Computed values

Formula	System	Functional	Remark	Transition level below conduction band (+1/-1, between each charge's most stable site, counting only the hydride at -1) [eV]	Transition level below conduction band (+1/-1, between each charge's most stable site) [eV]
interstitial H in amorphous InGaZnO4 (cooled at 3 K/ps)	168-atom sample no. 7	HSE06 (relaxed in HSE06)	a learned potential made the glass; not checked against measurements; the RPA puts such levels lower in energy	-0.69	-0.42